Ga2AlAs3 (space group I-4m2, no. 119), ε_biax = +3% in the (001) plane, all other strains zero by r2SCAN meta-GGA => energy difference ΔE with respect to the unstrained lattice 20.57 meV atom⁻¹, average in-plane normal stress (+ tensile, − compressive) 4.495 GPa
Ta2VN3 (space group P3), on the lattice of Ta2NbN3 by DFT (PBEsol) => mean density of states in a window of roughly ±0.4 eV centred on EF 0.205 states/eV per atom
Ni9Al2Ge (space group P4/mmm), +2.25% biaxial strain in the (100) plane by r2SCAN meta-GGA (remark: doubtful) => mean density of states in a window of roughly ±0.4 eV centred on EF 0.613 states/eV per atom, spin polarization near EF -43.99 %
VGeO4 (space group Cmmm, no. 65) by MS2 => mean density of states in a window of roughly ±0.2 eV centred on EF 0.218 states/eV per atom, spin polarization near EF 100 %, maximum site-projected spin moment 1.039 μB
O3-NaCoO2 (space group R-3m) by LDA+U => computed Eg 2.27 eV
Rb2TaNbO6 (space group Pm), on the lattice of K2TaNbO6 by PBE0@PBE => computed Eg 4.42 eV
infinite-layer SrFeO2 by DFT (PBE) => net magnetic moment μ 0.80 Bohr magnetons per atom
MoReS4, sheet by DFT (PBE) => work function Φ 4.46 eV
InGa2Al3N6 (space group Cm) by HSE06@PBE => computed minimum direct band gap 3.168 eV
WMo3N4 (space group P3m1, no. 156), ordered P3m1 structure with 6% unlike-atom pairs by DFT (PBEsol) (remark: doubtful: it includes the strain energy of another functional's geometry) => enthalpy of formation -0.58 eV/atom
Sn3GeO4 (space group Cm, no. 8) by r2SCAN meta-GGA (remark: doubtful: it includes the strain energy of another functional's geometry) => enthalpy of formation -1.18 eV/atom
VCr2N3 (space group R32, no. 155), in the VW2N3 lattice by TPSS => mean density of states in a window of roughly ±0.2 eV centred on EF 0.569 states/eV per atom, spin polarization near EF 68.12 %, maximum site-projected spin moment 1.176 μB
Hf2SnSiO8 (space group Pmmm) by r2SCAN meta-GGA => cell length a 3.086 angstrom, unit cell dimension b 6.542 angstrom, unit-cell edge length c 6.693 angstrom, ρ 7.763 g/cm³, mean distance to the closest neighbouring atom 1.954 angstrom
SnCd3Br8 (space group P-6m2, no. 187) by DFT-LDA => enthalpy of formation -0.96 eV/atom
CSi5 (space group P3m1, no. 156) by DFT-LDA => enthalpy of formation 0.28 eV/atom
CsLaZr2O6 (space group Amm2, no. 38) by BLYP => hole effective mass (harmonic mean over directions) 1.465 m0